Simulation summary

compound & symmetry & system & functional & remark & result \\
\hline
tetragonal Rb$_2$CdPbTe$_4$ & P4/nbm, no. 125 & - & HSE06 & doubtful: it includes the strain energy of another functional's geometry & relative energy E$_{rel}$ (reference: I$\bar{4}$2m ordering) 3.988 meV/atom \\
hexagonal FeCo$_3$ & P$\bar{6}$m2, no. 187 & - & RPA@PBEsol & doubtful: it includes the strain energy of another functional's geometry & formation energy per atom 0.1 eV/atom \\
tetragonal Mn$_2$NiZn$_3$ & P4/mmm, no. 123 & - & GGA-PBEsol & - & net magnetization 0.9 Bohr magnetons per atom \\
tetragonal MgSn$_5$O$_6$ & P4mm, no. 99 & - & r²SCAN & doubtful: it includes the strain energy of another functional's geometry & formation energy per atom -1.6 eV/atom \\
orthorhombic KCO$_2$H & Cmcm, no. 63 & (100) plane strained biaxially by +1% & HSE06 & - & lattice parameter along the a axis 5.879 angstrom; unit-cell parameter b 6.934 angstrom; lattice parameter c 7.118 angstrom; volumetric mass density 1.925 g/cm3; ⟨d$_{NN}$⟩ 1.517 angstrom; minimum first-shell distance around K 2.854 angstrom \\
tetragonal HfZrCN & P4mm, no. 99 & - & r²SCAN & - & index of refraction n for 589 nm light 1.453; index of refraction n for 193 nm light 2.260; extinction coefficient k at 193 nm 1.755 \\
hexagonal Ta$_3$Hf$_3$GeSi$_2$ & P$\bar{6}$2m, no. 189 & - & GGA-PBEsol & - & volume 17 Å³/atom \\
orthorhombic MgAg$_2$GeSe$_4$ & Ama2, no. 40 & - & PET-MAD-S 1.6 (machine-learned potential) & - & highest zone-center phonon frequency of the computed cell 291.5 1/cm; relative energy E$_{rel}$ (reference: I$\bar{4}$ ordering) 12.22 meV/atom \\